Simulation summary

crystal; space group; system; theory; remark; result
Na2HgO2; No. 139; under biaxial strain of +2.4% in the (001) plane; WC; doubtful; hole mass (harmonic mean over directions) 1.847 m_e
berlinite aluminium phosphate; -; under biaxial strain of +1% in the (0001) plane; DFT (LDA); doubtful; hole mass (harmonic mean over directions) 3.692 m_e
La2LuAlO6; C2/m; +0.8% uniaxial strain along [001]; DFT-r2SCAN; -; "hole mass (harmonic mean over directions) 1.361 m_e; energy relative to the unstrained cell 0.622 meV/atom; uniaxial stress, positive in tension 2.128 GPa"
Hf3Si3N8; No. 174; -; DFT-PBE; -; hole mass (harmonic mean over directions) 3.397 m_e